Calculated properties

orthorhombic Y6Ir2Ga in Immm, no. 71 by r²SCAN → nearest neighbours (Ir–Ir) 2.62 Å, nearest neighbours (Y–Ir) 2.74 Å, nearest neighbours (Y–Ga) 3.10 Å
hexagonal LaIr3Cu2 in P6/mmm, no. 191 by r²SCAN → nearest neighbours (Ir–Cu) 2.55 Å, nearest neighbours (La–Cu) 3.08 Å
triclinic Cu2Co3O8 in P-1, no. 2 by r2SCAN+U → nearest neighbours (Co–O) 1.82 Å, nearest neighbours (Cu–O) 1.92 Å
C8H10Cd2N4O10S in P-1 by r2SCAN+rVV10 → nearest neighbours (O–S) 1.47 Å, nearest neighbours (Cd–O) 2.23 Å
LaPdGe2Si in I4mm by r²SCAN → nearest neighbours (Pd–Si) 2.38 Å, nearest neighbours (Pd–Ge) 2.52 Å, nearest neighbours (La–Ge) 3.25 Å
tetragonal Fe2IrO6 in P4_2/mnm, no. 136 by r2SCAN+U → nearest neighbours (Ir–O) 1.88 Å, nearest neighbours (Fe–O) 1.95 Å
rhombohedral Hf2V3Cr in R-3m, no. 166 by r²SCAN → nearest neighbours (V–Cr) 2.59 Å, nearest neighbours (Hf–V) 3.03 Å
Mn5GaS8 in F-43m by r²SCAN → nearest neighbours (Ga–S) 2.32 Å, nearest neighbours (Mn–S) 2.35 Å
orthorhombic CaNi2Cu10 in Fmmm, no. 69 by r²SCAN → nearest neighbours (Cu–Cu) 2.38 Å, nearest neighbours (Ni–Ni) 2.38 Å, nearest neighbours (Ni–Cu) 2.40 Å, nearest neighbours (Ca–Cu) 2.96 Å
orthorhombic Tl2TeOF4 in Cmcm, no. 63 by r2SCAN+rVV10 → nearest neighbours (Te–O) 1.81 Å, nearest neighbours (Te–F) 2.07 Å, nearest neighbours (Tl–O) 2.49 Å, nearest neighbours (Tl–F) 2.69 Å
monoclinic C10H22O2 in P2_1/c, no. 14 by r2SCAN+rVV10 → nearest neighbours (H–O) 0.98 Å, nearest neighbours (C–H) 1.09 Å
tetragonal Tl2WOF5 in I4mm, no. 107 by r2SCAN+U+rVV10 → nearest neighbours (W–O) 1.73 Å, nearest neighbours (W–F) 1.97 Å, nearest neighbours (Tl–F) 2.89 Å